Calculated properties

- Sn3Pb5S4Se4 (space group Pmm2), Al_Sn center (site 3 of 3), 1 of 6 replaced: PBEsol computed energy gap between occupied and unoccupied states 0.000 eV
- Nb2BaO6 (space group Pbam), Re_Nb center, 1 of 8 replaced: DD-RSH-CAM computed energy gap between occupied and unoccupied states 2.663 eV, total spin magnetic moment of the cell 2 μB
- WMnBa2O6 (space group I4/mmm), Ta_W center, 1 of 4 replaced: HSE06 (remark: not the ground state) computed energy gap between occupied and unoccupied states 0.000 eV, total spin magnetic moment of the cell 19 μB, largest local magnetic moment (spin contribution) 4.466 μB
- perovskite URbO3, Na_Rb center, 1 of 8 replaced: HSE06 computed energy gap between occupied and unoccupied states 3.404 eV, total spin magnetic moment of the cell 8 μB, largest local magnetic moment (spin contribution) 0.874 μB
- Ga3AsSb2 (space group Pmm2), neutral Sb vacancy (site 2 of 3), 24-atom cell: r2SCAN+rVV10 (remark: doubtful: the moment doesn't fit the electron count, so bands are partly filled on this k-mesh) computed energy gap between occupied and unoccupied states 0.000 eV
- CdCuAgSiTe4 (space group I-4), Pb_Cu center, 12.5% Pb doping: HSE06 computed energy gap between occupied and unoccupied states 0.000 eV
- ordered AlAs0.75Sb0.25 (space group I212121), V_Sb^0 center, simulation box of 32 atoms: PBEsol computed energy gap between occupied and unoccupied states 0.000 eV
- Hg4CdSe2Te3 (space group F222), Sb_Te center (next to 4 Hg), 1 of 9 replaced: HSE06 computed energy gap between occupied and unoccupied states 0.000 eV
- VMgO3 (space group Cmcm), Bi_Mg center, 1 of 6 replaced: PBE0 computed energy gap between occupied and unoccupied states 2.338 eV, total spin magnetic moment of the cell 7 μB, largest local magnetic moment (spin contribution) 0.808 μB
- Ga6PAs2Sb3 (space group P1), Te substituting for Sb (site 3 of 3), 1 in 6: TPSS computed energy gap between occupied and unoccupied states 0.000 eV
- GaCrSe3 (space group Cc), Ti_Cr center, 1 of 6 replaced: HISS computed energy gap between occupied and unoccupied states 1.522 eV, total spin magnetic moment of the cell 16 μB, largest local magnetic moment (spin contribution) 3.201 μB
- SnSi6C (space group P1), Si_C^0 center, simulation box of 32 atoms: LDA computed energy gap between occupied and unoccupied states 0.000 eV
- CuGeO3, V_O^0 center (site 2 of 3) in a sheet, simulation box of 30 atoms: HSE06 (remark: not the ground state) computed energy gap between occupied and unoccupied states 1.847 eV, total spin magnetic moment of the cell 6 μB, largest local magnetic moment (spin contribution) 0.756 μB
- NbAs2 (space group C2/m): HISS+SOC computed energy gap between occupied and unoccupied states 0.020 eV
- Al2CuAsSe2 (space group I-4m2), Bi_Se center, 1 of 10 replaced: DD-r2SCANH computed energy gap between occupied and unoccupied states 1.014 eV, total spin magnetic moment of the cell 1 μB, largest local magnetic moment (spin contribution) 0.218 μB
- Ga2In3As2Sb3 (space group C2), Ge_As center (next to 4 In), 1 of 6 replaced: vdW-DF-cx computed energy gap between occupied and unoccupied states 0.000 eV
- In7GaAs6Sb2 (space group Pm), Pb substituting for In (site 6 of 7), 1 in 14: HSE06 computed energy gap between occupied and unoccupied states 0.000 eV
- ordered ZnSe0.75Te0.25 (space group Amm2), Bi_Te center, 1 of 4 replaced: r2SCAN+D4 computed energy gap between occupied and unoccupied states 0.000 eV
- Zn4S2SeTe (space group P3m1), Zn_Te^0 center (site 1 of 2), simulation box of 48 atoms: LDA computed energy gap between occupied and unoccupied states 0.000 eV
- Ga2AlNP2 (space group P3m1), Zn substituting for Al (next to 4 P), 1 in 6: optB88-vdW computed energy gap between occupied and unoccupied states 0.000 eV
- PtHfSi (space group Pnma), Ga_Si center, 1 of 8 replaced: LDA computed energy gap between occupied and unoccupied states 0.000 eV
- Al2Ga2In3Sb7 (space group Cm), V_In^0 center (site 2 of 3), simulation box of 42 atoms: HISS computed energy gap between occupied and unoccupied states 0.000 eV
- Y2VO5 (space group C2/c), Sb substituting for V, 1 in 4: HSE06 computed energy gap between occupied and unoccupied states 2.405 eV, total spin magnetic moment of the cell 2 μB, largest local magnetic moment (spin contribution) 0.781 μB
- ordered Cd0.75Zn0.25O (space group Pmn21), S_O center (site 2 of 3), 1 of 16 replaced: MS-PBEl computed energy gap between occupied and unoccupied states 0.125 eV